We ran r2SCAN+rVV10 on BaAgNbS₄ [P2₁/m, monoclinic] and found that its mh* (6° from a*) is 1.0 m0, its effective hole mass parallel to b is 2.1 m0 and its m* of holes at 6° from the c-axis is 2.8 m0.
When BiCuTeO6 [P2/c] is calculated with r2SCAN shifted to the HSE06 gap, the calculated absorption onset relative to the band gap is 0.05 eV, the E_onset (direct absorption, α = 10/μm) is 2.05 eV, the direct contribution to the absorption coefficient at 589 nm is 16 per μm and the theoretical maximum power conversion efficiency of a 0.5 μm thick solar cell from direct absorption is 24.0 %.
When Sr₃La₃Ge₄ [Amm2, orthorhombic] is calculated with r²SCAN, the Ge 4p PDOS per atom integrated over occupied states is 3.3 and the normalized first moment of the occupied Ge 4p projected density of states about EF is -1.60 eV.
We ran r²SCAN on Mg₂Au₅Ga [I4/mmm, tetragonal] and found that its N_5d(EF) of Au in states/(eV·Au atom) is 0.070, its N_4s(EF) of Ga in states/(eV·Ga atom) is 0.069 and its N_4p(EF) of Ga in states/(eV·Ga atom) is 0.43.
When the 193Ir Mössbauer spectrum of Mg₄IrGe [C2/c, monoclinic] is calculated with r²SCAN, the δ(Ir) relative to metallic Ir is 0.77 mm/s.
When InP₃O₉ [Cc, monoclinic] is calculated with r²SCAN, the mean net atomic charge of In from Bader analysis is 2.19 e, the mean net atomic charge of P from Bader analysis is 3.91 e and the mean net atomic charge of O from Bader analysis is -1.55 e.
When Zr6PtO [P-1] is calculated with r²SCAN, the hyperbolic window width is 0.00 eV and the absorptive part ε2 of the interband dielectric function averaged from 800 to 2500 nm is 41.
We ran r2SCAN+U+rVV10 on C₈H₁₈N₂O₁₂Se₂V₂ [P1̄, triclinic] and found that its N 2p PDOS per atom integrated over occupied states is 2.7, its mean energy of the filled nitrogen 2p states measured from the valence band edge is -7.28 eV, its H 1s PDOS per atom integrated over occupied states is 0.6, its mean energy of the filled hydrogen 1s states measured from the valence band edge is -6.02 eV, its V 3d PDOS per atom integrated over occupied states is 3.0 and its mean energy of the filled vanadium 3d states measured from the valence band edge is -3.04 eV.
We ran r²SCAN on TiNb₂C₂ [C2/c, monoclinic] and found that its electronic density of states at the Fermi level N(EF) is 0.66 per eV per atom.
When V2FeSi2 [C2/m] is calculated with r²SCAN, the formation energy from the elements is -0.34 eV atom⁻¹.
We ran r²SCAN on Ca₄IrIn [P1̄, triclinic] and found that its Ir 5d PDOS per atom integrated over occupied states is 8.7, its normalized first moment of the occupied Ir 5d projected density of states about EF is -2.21 eV, its In 5s PDOS per atom integrated over occupied states is 1.7, its normalized first moment of the occupied In 5s projected density of states about EF is -5.23 eV, its In 5p PDOS per atom integrated over occupied states is 3.6 and its normalized first moment of the occupied In 5p projected density of states about EF is -1.13 eV.
When Na4MgU3N8 [R-3m] is calculated with r²SCAN, the energy separation between the two highest valence bands is 0.00 eV.